DFT results

Hf2TiC2 in C2/m, (001) surface, 5.9 Å film by r2SCAN -> work function 2.82 eV